Co2PtNi3(010) surface (Amm2), 7.7 Å film | optPBE-vdW | total magnetic moment per atom 0.98 μ_B/atom